First-principles data

BN (P6̄m2, hexagonal); LDA; G_Hill 105.1 GPa; Hill-averaged Young's modulus 257.6 GPa; elastic stiffness c11 969.8 GPa; elastic stiffness c12 239.8 GPa; elastic stiffness c13 -0.29 GPa; elastic stiffness c33 41.74 GPa; vs measured: BN (cubic (c-BN), F-43m): shear modulus 405 GPa; BN (hexagonal, P63/mmc): Young's modulus 33.78 GPa (ceramic, 298 K, hot-pressed, perpendicular to pressing)